DFT results

TiTaS4 (P-6m2); rSCAN; density of states within about 0.2 eV of the Fermi energy 0.430 states/eV per atom